| Compound | System | Theory | Remark | Result |
|---|---|---|---|---|
| amorphous SiO2 with 4.1 OH per nm² | reaction [C5H9O2]* + HfCl4 → Cl* + [C5H9O2]HfCl3 at a full inhibitor layer of pivalic acid (bound by tBuCOOH + OH* → C5H9O2* + H2O; 2.8 per nm²), 1.45 nm² cell | HSE06-D3(BJ)//r2SCAN+rVV10 | not checked against measurements; one patch of a glass that a learned potential made; the slab has a lower form | reaction energy (from the separated reactants to the adsorbed products) -0.78 eV; reaction energy (from the separated reactants to the separated products) 0.27 eV |
| amorphous InGaZnO4 generated with a cooling rate of 270 K/ps | O atom (bonded to 3 Ga; 3.06 Å from the defect) at an O vacancy holding one H (charge -1; as H on metal; the missing O was bonded to 2 In and 1 Ga; nearest metals Ga at 1.6 Å, In at 2.1 Å, In at 2.7 Å, Ga at 3.5 Å and Ga at 3.6 Å) | DFT-r2SCAN | such values missed their lab check; a learned potential made the glass; it may ionize in a larger cell; metals trap two of the electrons, and in HSE06 such forms are almost never as stable as charge +1 | quadrupole coupling C_Q of ¹⁷O 6.93 MHz; field-gradient asymmetry η 0.39 |